Computed values

crystal; symmetry; case; method; remark; result
Zr3O; No. 182; Ni_Zr, 1 in 18; HSE06; -; density of states within about 0.4 eV of the Fermi level 0.445 states/eV per atom
Sc4Ag2CuAl; No. 166; -; HSE06; -; density of states within about 0.4 eV of the Fermi level 0.563 states/eV per atom
La3Ir7Rh2; No. 12; Pd_Rh, 1 in 6; r2SCAN; -; density of states within about 0.4 eV of the Fermi level 0.805 states/eV per atom
Ti5Te8; No. 12; Ti_i⁰, 26-atom cell; HSE06; -; density of states within about 0.4 eV of the Fermi level 0.593 states/eV per atom
Zr2Ir3PtSi4; No. 115; -; r2SCAN; -; density of states within about 0.4 eV of the Fermi level 0.360 states/eV per atom
Sc3NiIn2; No. 123; -; WC; -; density of states within about 0.4 eV of the Fermi level 0.758 states/eV per atom
Sr2RhNi3Sb4; C222; Co substituting for Ni (4-fold site), 1 in 9; HSE06; -; "density of states within about 0.4 eV of the Fermi level 0.370 states/eV per atom; spin polarisation near the Fermi level 5.10 %; net spin moment of the cell 3.863 μB; largest spin moment on one atom 1.968 μB"
Sc6RuP2; No. 157; -; HSE12s; -; density of states within about 0.4 eV of the Fermi level 0.785 states/eV per atom
L12 TiPt3; -; Zr_Ti, 25% Zr; PBEsol; -; density of states within about 0.4 eV of the Fermi level 0.587 states/eV per atom
VRh3; No. 221; Sn_Rh, 1 in 24; r2SCAN+rVV10; doubtful: the average over energy may be far from the value at the Fermi level itself, and can even change the other way; density of states within about 0.4 eV of the Fermi level 0.705 states/eV per atom
SnGe13; No. 1; -; PBEsol; -; density of states within about 0.4 eV of the Fermi level 0.054 states/eV per atom
Hf4V3Fe3W2; No. 166; -; PBEsol; -; "density of states within about 0.4 eV of the Fermi level 1.164 states/eV per atom; spin polarisation near the Fermi level -5.90 %; largest spin moment on one atom 0.960 μB"